Calculated properties

* InGa3Al4N8 (P3m1), Zn substituting for Al (site 4 of 4), 1 in 12: MS0 (remark: doubtful) net spin magnetic moment per cell 0.280 μB, largest on-site spin moment 0.041 μB
* Y4PoTe3 (No. 221): HSE (remark: doubtful: the cell and its end members may not have kept one structure) ΔH_mix relative to YPo (Fm-3m) and YTe (Fm-3m) 7.915 meV atom⁻¹